formula & space group & theory & total magnetic moment per atom [μ_B/atom] \\
\hline
ScNb$_3$C$_3$ & P1 & r²SCAN & 0.00 \\
fergusonite LuNbO4 & C2/c & r²SCAN & 0.00 \\
MgCdSi$_2$As$_4$ & I$\bar{4}$ & HSE & 0.00 \\
TiV$_6$CrRu$_8$ & Pm$\bar{3}$m & r²SCAN & 0.42 \\